* Y2Co2CPb2 in C2/m, no. 12: DFT (PBEsol) formation energy from the elements -0.32 eV per atom
* Sn3Cu2AgS8 in R-3m, no. 166: MS-B86bl (remark: doubtful: it includes the strain energy of another functional's geometry) formation energy from the elements -0.21 eV per atom
* Mn2CrSe4 in P-42m, no. 111: rev-vdW-DF2 (remark: doubtful: the run may have ended in a false, metastable or unconverged electronic or spin state) formation energy from the elements -0.25 eV per atom
* IrGa4Al in I4/mcm: DFT (PBEsol) formation energy from the elements -0.34 eV per atom
* Y3CoC4 in C2/m, no. 12: r2SCAN meta-GGA formation energy from the elements -0.42 eV per atom
* Ir7Sn in Fm-3m, no. 225: LAK (remark: doubtful: it includes the strain energy of another functional's geometry) formation energy from the elements 0.02 eV per atom
* GeSiC in I4_1md, no. 109: r2SCAN meta-GGA formation energy from the elements 0.39 eV per atom
* TaRh2B4 in Immm, no. 71: DFT (PBEsol) formation energy from the elements -0.58 eV per atom
* NpGa6 in P4/mmm, no. 123: PET-OMat-S (machine-learned potential) formation energy from the elements 0.59 eV per atom
* LaAuSbBi in Pmm2, no. 25: PET-OMAD-S (machine-learned potential) formation energy from the elements -0.71 eV per atom
* PdO2F2 in P-1, no. 2: DFT-LDA (remark: doubtful: it includes the strain energy of another functional's geometry) formation energy from the elements -0.97 eV per atom
* Ta2Al3 in I4/mmm, no. 139: HSE06 hybrid DFT (remark: doubtful: it includes the strain energy of another functional's geometry) formation energy from the elements -0.17 eV per atom; vs expt.: Ta2Al3 (phase not stated): formation enthalpy = -94.6 kJ/mol (298 K, Knudsen effusion mass spectrometry)
* UFe6Ge6 in P6/mmm, no. 191: r2SCAN meta-GGA (remark: doubtful) formation energy from the elements -0.10 eV per atom
* BaAg2SnSe4 in P2: r2SCAN meta-GGA formation energy from the elements -0.76 eV per atom
* TaRuFeTl in F-43m: r²SCAN+rVV10 formation energy from the elements 0.23 eV per atom
* Sc7BiO4Se8 in I4mm, no. 107: SevenNet-l3i5 (machine-learned potential) formation energy from the elements -1.98 eV per atom